The reaction Ru(tmm)(CO)3 → Ru(tmm)(CO)2* + CO (Ru(tmm)(CO)3 = tricarbonyl(trimethylenemethane)ruthenium) at a full inhibitor layer of (dimethylamino)trimethylsilane (bound by SiMe3(NMe2) + H* → SiC3H9* + C2H7N; 2.7 per nm²), less one molecule per cell, on amorphous WO3 with 4.1 OH per nm² (a model of tungsten's native oxide) (1.46 nm² cell, gas at 10 Pa) was studied in transition-state theory on optB88-vdW//r2SCAN+rVV10 (remark: not checked against measurements; an unconfirmed saddle; one patch of a glass that a learned potential made; with estimated vibrations), where its Arrhenius activation energy of the reaction from the adsorbed state (250 °C) equals 1.61 eV, its log10 of the rate constant of the reaction from the adsorbed state in s⁻¹ (250 °C) equals -1.7, its log10 of the reverse rate constant in s⁻¹ (250 °C) equals 10.4 and its log10 of the reaction probability per collision (250 °C) equals -11.3.

CH3OH adsorbed on the Ru(0001) surface with 1.3 preadsorbed EtCp ligands per nm² (periodic surface cell of 1.59 square nanometres) was studied in r2SCAN+rVV10//rev-vdW-DF2 (remark: the same calculation in rev-vdW-DF2 missed its lab check on clean surfaces), where its adsorption energy (negative if bound) equals -0.80 eV.

Within rev-vdW-DF2//r2SCAN+rVV10, the ligand transfer O* + Hacac → O-H* + acac*, which hands acac to a top Al atom (originally bonded to 3 O) on pristine amorphous Al2O3 surface (in-plane supercell area: 1.11 nm2) (remark: not checked against measurements; one patch of a glass that a learned potential made) is found to have an adsorption energy before reaction (negative if bound) of -1.75 eV, a reaction energy (from the separated reactants to the product) of -2.48 eV and a reaction energy (from the separated reactants to the product, in the surface's lowest form found) of -2.98 eV.

Within r2SCAN, a Zn atom (bonded to 4 O; 3.57 Å from the defect) at interstitial H (charge -1; as H on metal; nearest metals Zn at 1.6 Å, Zn at 1.7 Å, Zn at 2.9 Å, Ga at 3.0 Å and Zn at 3.2 Å) in a-GaZnO (Ga:Zn = 1:2) (remark: such values missed their lab check; a learned potential made the glass; usually not the lowest form at this charge) is found to have a quadrupole coupling C_Q of ⁶⁷Zn of 27.1 MHz and a field-gradient asymmetry η of 0.72.